Computed values

hexagonal La2O3 (P-3m1), Al on La's site, charge +1, spin 1/2, about Cs symmetry, nucleus: La with 7 O at 2.35 to 2.74 Å, 2.74 Å from the atom with the most spin, mean of 2 alike by DFT-HSE06 (remark: the isotropic part lacks core polarization) -> principal ¹³⁹La hyperfine coupling of smallest magnitude -13.5 MHz, middle eigenvalue of the ¹³⁹La hyperfine interaction tensor (ordered by absolute value) -14.6 MHz, largest-magnitude principal value of the HFC tensor A(¹³⁹La) -17.0 MHz
m-HfO2, La substituting for Hf adjacent to a missing O atom (La_Hf–v_O), charge +2, spin 1/2, on the O site with 3 Hf at a mean 2.08 Å, about C1 symmetry, nucleus: La with 8 O at 2.22 to 3.26 Å, part of the defect, 3.26 Å from the atom with the most spin by DFT-HSE06 (remark: the isotropic part lacks core polarization) -> principal ¹³⁹La hyperfine coupling of smallest magnitude -6.49 MHz, middle eigenvalue of the ¹³⁹La hyperfine interaction tensor (ordered by absolute value) -8.22 MHz, largest-magnitude principal value of the HFC tensor A(¹³⁹La) -9.51 MHz